PET-OMat-S (machine-learned potential) predicts that CoNiGe2Si2 (R3m) (remark: without LO-TO splitting) has a top optical phonon of 327 cm-1.
HSE06@PBE predicts that tetragonal ZrSrO3 (I4/mcm, no. 140) has a theoretical band gap of 5.52 eV.
DFT (PBE) predicts that Bi2PbSnFe12 (P-6m2, no. 187) has a density of states within about 0.4 eV of the Fermi level of 0.653 states/eV per atom, a spin polarisation near the Fermi level of -7.09 % and a largest spin moment on one atom of 2.403 μB.
PBE+D3(BJ) gives I substituting for Se (site 1 of 4) in Pt3Se4Te2 (P3m1) (1 in 16) a lattice constant a of 3.887 Å, a lattice constant c of 14.76 Å, a mean distance from the doped site to its 3 nearest neighbours of 2.716 Å and a change in volume per atom of 1.883 %.
SevenNet-l3i5 (machine-learned potential) predicts that a neutral tantalum vacancy defect (site 1 of 2) in Ta2LiNaO6 (R3, no. 146) (40-atom supercell, elemental reference states) has a defect formation energy of 17.37 eV.
PET-OMat-S (machine-learned potential) gives the (110) surface plane of Ni3Pt (P4/mmm, no. 123) (t_film = 5.6 Å) a surface energy of 2.21 J/m2.
PBE+D3 gives a sheet of In4Ga2SeS5 (remark: doubtful) an electron affinity of 4.26 eV.
DFT (PBEsol) gives MnP-type NiSi (remark: doubtful: it includes the strain energy of another functional's geometry) an energy of formation of -0.58 eV/atom. Experimentally, it has a formation enthalpy of -85.3 kJ/mol (298 K).